We ran rev-vdW-DF2 on the reaction PF* → F* + P* on Pt(111) (remark: not checked against measurements) and found that its reaction energy (each species adsorbed separately) is 1.18 eV. We ran r²SCAN+rVV10//rev-vdW-DF2 on the dissociation of adsorbed CH2CF2 into adsorbed CHCF2 and H on Ir(100) (remark: not checked against measurements) and found that its reaction energy (each species adsorbed separately) is -0.33 eV. We ran rev-vdW-DF2//r²SCAN+rVV10 on the etch step (*Si)2(*SiCl)SiCl + HCl(g) → (*Si)2SiCl2 + *SiHCl (HCl breaking the Si-Si dimer bond; doped with As; As in place of a subsurface Si, two bonds from the site) on Si(100)-(2×1), with one Cl on each dimer atom (1.18 nm² cell) (remark: not checked against measurements; a state is metallic, and so sensitive to the k-mesh; for very heavy doping, and the dopant's effect is uncertain by about 0.1 eV) and found that its reaction energy (from the separated reactants to the product) is -0.01 eV. We ran r²SCAN+rVV10//rev-vdW-DF2 on the dissociation of adsorbed PH2 into adsorbed PH and H on Rh(100) (remark: not checked against measurements) and found that its reaction energy (each species adsorbed separately) is -1.65 eV. When the reaction Al(C2H5)(dmap)* → Al(dmap)* + C2H5* on Al-terminated Ni2Al3(10-11) (dmap: 1-dimethylamino-2-propoxide) is calculated with RPBE//rev-vdW-DF2 (remark: this method puts whole depositions too far uphill), the reaction energy (each species adsorbed separately) is -0.14 eV. When the reaction Al(CH3CH(CH2)CH3)3Cl* + Cu* → Al(CH3CH(CH2)CH3)2Cl* + Cu(CH3CH(CH2)CH3)* on Al/Cu-terminated θ-CuAl2(101) is calculated with rev-vdW-DF2 (remark: this method puts whole depositions too far uphill; a bond is so stretched that an adsorbate may be little more than its pieces), the reaction energy (each species adsorbed separately) is -0.59 eV. When the reaction CoCl2* → CoCl* + Cl* on Si-terminated CoSi2(111) precovered with 5.4 Co per nm² (1.12 nm² cell) is calculated with r²SCAN+rVV10//rev-vdW-DF2 (remark: this method puts whole depositions too far uphill; may include the slab's own magnetism), the reaction energy (each species adsorbed separately) is 0.37 eV. When the bond-breaking step MoO2* → MoO* + O* on carbon-precovered molybdenum (110), 7.1 C nm⁻² (supercell area of 1.12 nm²) is calculated with optB88-vdW//rev-vdW-DF2 (remark: this method puts whole depositions too far uphill; the surface itself rearranges; the layer rearranges into a higher form than its reference, and a lower one may exist; the layer rearranges into a lower form than its reference; the layer has a lower arrangement that the search missed; the search may have missed a lower arrangement of the layer; may include a further rebuilding of the surface), the reaction energy (each species adsorbed separately) is -0.77 eV. We ran RPBE//rev-vdW-DF2 on cleavage of ZrCl3* into ZrCl2* + Cl* on a D0₂₃ ZrAl3(110) slab terminated by Al (remark: this method puts whole depositions too far uphill) and found that its reaction energy (each species adsorbed separately) is -0.35 eV.